DFT results

InAlAs2(001)/TiPt3 interface | DFT-r2SCAN | interface energy 0.71 J/m²
tetragonal HfO2(101)/monolayer MoTe2 interface | r2SCAN+rVV10 (remark: it rests on a soft mode; an idealized interface; this method failed its lab check) | inverse interface capacitance with relaxed ions 4.9 m²/F | added equivalent oxide thickness with relaxed ions 1.7 Å
AlGaN2(0001)/VGe2 interface | DFT-r2SCAN | interface energy 1.78 J/m²
Im-3m Li(111) on P-3m1 HfS2(0001) | r2SCAN+rVV10 with HSE06 band edges (remark: this method failed a lab check: a barrier's change between two metals on one substrate) | electron barrier 0.21 eV | hole barrier 1.63 eV
tetragonal TaP(101)/rhombohedral CuGaO2(11-20) interface | r2SCAN+rVV10 | shortest distance across 1.72 Å | interface dipole 0.96 eV
tetragonal Hf3Ge2(100)/TiSi2(010) [Fddd] interface | r2SCAN+rVV10 | work of separation 3.33 J/m² | shortest distance across 2.41 Å | contact potential -0.93 eV
orthorhombic Nb2C(100)/trigonal MgAl2C2(10-11) interface | r2SCAN+rVV10 (remark: this method failed a lab check: work of separation) | work of separation 2.95 J/m²
KNbO3/LaxY1−xScO3 (x = 0.5) heterostructure grown on SrTiO3(001) | a dielectric-dependent hybrid+SOC | hole barrier from the first layer into the second -0.073 eV | calculated first layer's gap 2.983 eV | calculated second layer's gap 6.366 eV
orthorhombic YGe(010)/tetragonal AlGaAs2(100) [zincblende (110)] interface | r2SCAN+rVV10 | shortest distance across 2.72 Å | interface dipole -2.34 eV
rhombohedral Al2O3(0001)/trigonal SrZn2As2(0001) interface | r2SCAN+rVV10 | work of separation 0.97 J/m² | shortest distance across 2.05 Å | interface dipole -0.20 eV
perovskite YScO3(100) deposited on double perovskite Ca3WO6(010) | r2SCAN+rVV10 with HSE06 band edges | valence offset (film less substrate) 0.52 eV | conduction offset (film less substrate) 2.20 eV
Ruddlesden-Popper Ba2ZrS4(001)/fergusonite GdNbO4(110) interface | r2SCAN+rVV10 | work of separation 1.06 J/m² | shortest distance across 2.62 Å | interface dipole 0.03 eV
SiZrO4/4H-SiC | r2SCAN with hybrid band edges (remark: a learned potential made the glass) | hole barrier 2.905 eV
largely disordered CrTl gate electrode on Al2O3, with 7 interfacial O atoms per nm² | DFT-r2SCAN (remark: a learned potential made the glass; this method failed its lab check) | effective work function 4.572 eV
L10 NbIr(110)/bcc Mo(110) interface | r2SCAN+rVV10 | work of separation 5.54 J/m² | shortest distance across 2.56 Å | contact potential -0.05 eV
AlSb(001)/C49-TiSi2 interface | DFT-r2SCAN | interface energy 1.15 J/m²